First-principles data

| compound | system | functional | remark | result |
|---|---|---|---|---|
| non-crystalline Ga2O3 | interstitial H (charge 0; as a hydroxyl; nearest metals Ga at 2.1 Å, Ga at 2.4 Å, Ga at 2.6 Å, Ga at 2.9 Å and Ga at 3.4 Å) | r²SCAN | not checked against measurements; a learned potential made the glass; this form is never the stable one in HSE06 | In, Ga and H hyperfine-induced ESR width (SD of the full spectrum about its centre) 112.4 mT; standard deviation of the complete electron paramagnetic resonance line shape from hyperfine coupling to all indium, gallium and hydrogen nuclei but the single largest contributor 3.4 mT; effective fraction of the ~180-atom cell over which the spin is delocalised (participation ratio) 0.023 |
| amorphous 1:1:2 indium-gallium-zinc oxide | O vacancy (charge +1; the missing O was bonded to 2 Ga and 1 Zn; nearest metals Ga at 1.9 Å, Zn at 2.6 Å, Ga at 2.9 Å, Zn at 3.1 Å and Zn at 3.2 Å) | HSE06 on r2SCAN geometries | not checked against measurements; a learned potential made the glass; this form is never the stable one in HSE06 | In, Ga and H hyperfine-induced ESR width (SD of the full spectrum about its centre) 83.4 mT; standard deviation of the complete electron paramagnetic resonance line shape from hyperfine coupling to all indium, gallium and hydrogen nuclei but the single largest contributor 6.9 mT; effective fraction of the ~160-atom cell over which the spin is delocalised (participation ratio) 0.027 |
| amorphous gallium-zinc oxide (5:1 Ga:Zn) | O vacancy holding one H (charge 0; as H on metal; the missing O was bonded to 3 Ga; nearest metals Ga at 1.7 Å, Ga at 1.8 Å, Ga at 2.0 Å, Ga at 3.2 Å and Ga at 3.5 Å) | LAK on r2SCAN geometries | not checked against measurements; a learned potential made the glass; this form is never the stable one in HSE06 | In, Ga and H hyperfine-induced ESR width (SD of the full spectrum about its centre) 98.2 mT; standard deviation of the complete electron paramagnetic resonance line shape from hyperfine coupling to all indium, gallium and hydrogen nuclei but the single largest contributor 22.1 mT; effective fraction of the ~170-atom cell over which the spin is delocalised (participation ratio) 0.039 |
| amorphous 3:1:1 indium-gallium-zinc oxide | O vacancy (charge +1; the missing O was bonded to 4 In; nearest metals In at 2.1 Å, In at 2.2 Å, In at 2.6 Å, In at 2.6 Å and In at 3.7 Å) | r²SCAN | not checked against measurements; a learned potential made the glass; the structure isn't a minimum in HSE06; it may ionize in a larger cell; this form is never the stable one in HSE06 | In, Ga and H hyperfine-induced ESR width (SD of the full spectrum about its centre) 261.3 mT; standard deviation of the complete electron paramagnetic resonance line shape from hyperfine coupling to all indium, gallium and hydrogen nuclei but the single largest contributor 89.1 mT; effective fraction of the ~170-atom cell over which the spin is delocalised (participation ratio) 0.080 |
| amorphous gallium-zinc oxide (1:5 Ga:Zn) | O vacancy (charge +1; the missing O was bonded to 1 Ga and 2 Zn; nearest metals Ga at 1.8 Å, Zn at 1.9 Å, Zn at 2.0 Å, Zn at 3.2 Å and Ga at 3.2 Å) | HSE06 on r2SCAN geometries | not checked against measurements; a learned potential made the glass; this form is never the stable one in HSE06 | In, Ga and H hyperfine-induced ESR width (SD of the full spectrum about its centre) 22.5 mT; standard deviation of the complete electron paramagnetic resonance line shape from hyperfine coupling to all indium, gallium and hydrogen nuclei but the single largest contributor 1.5 mT; effective fraction of the ~150-atom cell over which the spin is delocalised (participation ratio) 0.071 |
| amorphous indium-zinc oxide (1:5 In:Zn) | O vacancy holding two H (charge +1; as two H on metals; the missing O was bonded to 4 Zn; nearest metals Zn at 1.8 Å, Zn at 1.9 Å, Zn at 2.3 Å, Zn at 2.4 Å and Zn at 3.1 Å) | r²SCAN | not checked against measurements; a learned potential made the glass; the structure isn't a minimum in HSE06; this form is never the stable one in HSE06 | In, Ga and H hyperfine-induced ESR width (SD of the full spectrum about its centre) 10.3 mT; standard deviation of the complete electron paramagnetic resonance line shape from hyperfine coupling to all indium, gallium and hydrogen nuclei but the single largest contributor 6.1 mT; effective fraction of the ~150-atom cell over which the spin is delocalised (participation ratio) 0.085 |
| low-density a-InGaZnO4 model with ρ = 5.53 g·cm⁻³ | O vacancy (charge +1; the missing O was bonded to 1 In, 1 Ga and 2 Zn; nearest metals Ga at 1.8 Å, Zn at 2.0 Å, In at 2.3 Å, Zn at 2.6 Å and Ga at 3.5 Å) | HSE06 on r2SCAN geometries | not checked against measurements; a learned potential made the glass; this form is never the stable one in HSE06 | In, Ga and H hyperfine-induced ESR width (SD of the full spectrum about its centre) 59.7 mT; standard deviation of the complete electron paramagnetic resonance line shape from hyperfine coupling to all indium, gallium and hydrogen nuclei but the single largest contributor 36.3 mT; effective fraction of the ~170-atom cell over which the spin is delocalised (participation ratio) 0.069 |
| amorphous 3:1:2 indium-gallium-zinc oxide | O vacancy holding one H (charge 0; with one electron trapped on metals) | HSE06 on r2SCAN geometries | not checked against measurements; a learned potential made the glass; such forms are almost never the stable ones; most sites may ionize in a larger cell | second-moment width √M_2 of the whole EPR spectrum from In, Ga and H hyperfine couplings (mean value for 4 sites) 465.9 mT; σ of the entire EPR pattern (In, Ga and H hfs), min of 4 sites 66.9 mT; total In, Ga and H hyperfine broadening of the ESR signal (1σ), highest of 4 sites 754.4 mT; standard deviation (1σ) across 4 sites of the overall rms ESR linewidth from In, Ga and H hyperfine coupling 327.6 mT |
| amorphous indium-gallium oxide (1:2 In:Ga) | O vacancy (charge +1; the missing O was bonded to 2 In and 1 Ga; nearest metals Ga at 1.9 Å, In at 2.1 Å, In at 2.4 Å, Ga at 3.0 Å and Ga at 3.4 Å) | LAK on r2SCAN geometries | not checked against measurements; a learned potential made the glass; this form is never the stable one in HSE06 | In, Ga and H hyperfine-induced ESR width (SD of the full spectrum about its centre) 188.2 mT; standard deviation of the complete electron paramagnetic resonance line shape from hyperfine coupling to all indium, gallium and hydrogen nuclei but the single largest contributor 41.2 mT; effective fraction of the ~180-atom cell over which the spin is delocalised (participation ratio) 0.052 |
| amorphous 2:1:3 indium-gallium-zinc oxide | O vacancy holding one H (charge 0; as H on metal; the missing O was bonded to 2 In, 1 Ga and 1 Zn; nearest metals In at 1.7 Å, In at 1.8 Å, Ga at 2.5 Å, Zn at 2.6 Å and Zn at 3.2 Å) | HSE06 on r2SCAN geometries | not checked against measurements; a learned potential made the glass; this form is never the stable one in HSE06 | In, Ga and H hyperfine-induced ESR width (SD of the full spectrum about its centre) 282.4 mT; standard deviation of the complete electron paramagnetic resonance line shape from hyperfine coupling to all indium, gallium and hydrogen nuclei but the single largest contributor 157.7 mT; effective fraction of the ~160-atom cell over which the spin is delocalised (participation ratio) 0.051 |
| amorphous 1:2:1 indium-gallium-zinc oxide | O vacancy (charge +1; the missing O was bonded to 3 Ga; nearest metals Ga at 1.7 Å, Ga at 2.7 Å, Ga at 3.2 Å, Zn at 3.3 Å and Zn at 3.4 Å) | r²SCAN | not checked against measurements; a learned potential made the glass; this form is never the stable one in HSE06 | In, Ga and H hyperfine-induced ESR width (SD of the full spectrum about its centre) 152.7 mT; standard deviation of the complete electron paramagnetic resonance line shape from hyperfine coupling to all indium, gallium and hydrogen nuclei but the single largest contributor 11.1 mT; effective fraction of the ~170-atom cell over which the spin is delocalised (participation ratio) 0.020 |
| amorphous gallium-zinc oxide (1:1 Ga:Zn) | O vacancy holding two H (charge +1; as H2; the missing O was bonded to 2 Ga and 2 Zn; nearest metals Ga at 1.9 Å, Zn at 2.4 Å, Zn at 3.0 Å, Zn at 3.0 Å and Ga at 3.1 Å) | HSE06 on r2SCAN geometries | not checked against measurements; a learned potential made the glass; this form is never the stable one in HSE06 | In, Ga and H hyperfine-induced ESR width (SD of the full spectrum about its centre) 56.5 mT; standard deviation of the complete electron paramagnetic resonance line shape from hyperfine coupling to all indium, gallium and hydrogen nuclei but the single largest contributor 10.6 mT; effective fraction of the ~160-atom cell over which the spin is delocalised (participation ratio) 0.040 |